Calculated properties

## BaScIrO6 [P312], (11-20) surface, 10.6 Å film
r2SCAN results
largest local magnetic moment (spin contribution): 1.252 Bohr magnetons

## TlCuBiCl₆(100) surface [C2, no. 5], slab thickness = 10.4 Å
r2SCAN results
largest local magnetic moment (spin contribution): 0.576 Bohr magnetons

## K₂IrF₆ [P-3m1, no. 164]
r2SCAN results
largest local magnetic moment (spin contribution): 0.603 Bohr magnetons

## Sr₂RuCoO₆ [C2/m, no. 12], V_Ru⁰, 40-atom supercell
r2SCAN results
remark: doubtful: two programs disagree under PBEsol
largest local magnetic moment (spin contribution): 2.233 Bohr magnetons

## V₂OF₄ [P-1, no. 2]
HSE06 results
remark: doubtful
largest local magnetic moment (spin contribution): 1.595 Bohr magnetons

## CsCrSe₂(11-20) surface [R-3m, no. 166], slab thickness = 7.7 Å
HSE06 results
largest local magnetic moment (spin contribution): 3.303 Bohr magnetons

## Mg₁₅BiTe₁₆ [I-43m, no. 217]
MS-B86bl results
largest local magnetic moment (spin contribution): 0.267 Bohr magnetons

## Li₅RuO₄ [C2/m, no. 12]
HSE03 results
largest local magnetic moment (spin contribution): 2.346 Bohr magnetons

## CdCl2-type CoCl₂
HSE06 results
largest local magnetic moment (spin contribution): 2.676 Bohr magnetons
experiment: ordered moment = 3.1 μB (rhombohedral, for Co, neutron diffraction)

## K₃F₂Br [Immm, no. 71], Te_Br, substituted fraction x = 1/5
r2SCAN results
remark: doubtful: two programs disagree under PBEsol
largest local magnetic moment (spin contribution): 0.748 Bohr magnetons

## NpBr₃ [P6₃/m, no. 176]
PBEsol+SOC results
largest local magnetic moment (spin contribution): 3.640 Bohr magnetons
highest atom-resolved orbital moment m_L in absolute value: 4.688 Bohr magnetons

## wolframite InNbO₄, Ag_In, 25% Ag doping
mBJ results
largest local magnetic moment (spin contribution): 0.797 Bohr magnetons

## KH2MnPO5 [Pmn21], (100) surface, 5.7 Å film
r2SCAN results
remark: not the ground state
largest local magnetic moment (spin contribution): 4.505 Bohr magnetons

## La₂FeSnO₆ [R-3, no. 148], Fe_La⁰, 40-atom supercell
r2SCAN results
remark: not the ground state; doubtful: the run may have ended in a false, metastable or unconverged electronic or spin state
largest local magnetic moment (spin contribution): 3.674 Bohr magnetons

## KHBr2 [P63/mmc], neutral Br vacancy, 32-atom cell
PBEsol results
remark: doubtful: two programs disagree under PBEsol
largest local magnetic moment (spin contribution): 0.491 Bohr magnetons

## RuTlF6 [R-3m]
HSE06 results
largest local magnetic moment (spin contribution): 2.270 Bohr magnetons

## CaRu₂O₆ [P-31m, no. 162], V_O⁰, 27-atom supercell
r2SCAN results
remark: doubtful: differences from other cells or methods may come from unequal k-meshes, smearings or other settings
largest local magnetic moment (spin contribution): 1.657 Bohr magnetons

## Cd₂CuP₂O₈(001) surface [P-1, no. 2], slab thickness = 19.5 Å
r2SCAN results
largest local magnetic moment (spin contribution): 0.703 Bohr magnetons

## ZnB2C8N8, neutral C vacancy (site 2 of 2) in a sheet, 19-atom cell
HSE06 results
remark: doubtful: two programs disagree under PBEsol
largest local magnetic moment (spin contribution): 1.256 Bohr magnetons

## V2WMoTe8 [P3m1]
rVV10 results
remark: doubtful: the moment doesn't fit the electron count, so bands are partly filled on this k-mesh
largest local magnetic moment (spin contribution): 1.039 Bohr magnetons

## CsSr₂Nb₃O₁₀ [P4/mmm, no. 123], Ir_Nb (6-fold site), substituted fraction x = 1/6
r2SCAN results
remark: doubtful
largest local magnetic moment (spin contribution): 0.888 Bohr magnetons

## Ag₂V₃S₆Se(10-10) surface [P-62m, no. 189], slab thickness = 9.4 Å
r2SCAN results
remark: doubtful
largest local magnetic moment (spin contribution): 1.406 Bohr magnetons

## MgCoO₃(0001) surface [R-3, no. 148], slab thickness = 4.5 Å
r2SCAN results
largest local magnetic moment (spin contribution): 0.747 Bohr magnetons

## vacancy-ordered double perovskite Rb₂ZrCl₆ [Fm-3m, no. 225], V_Rb⁰, 36-atom supercell
LDA results
largest local magnetic moment (spin contribution): 0.046 Bohr magnetons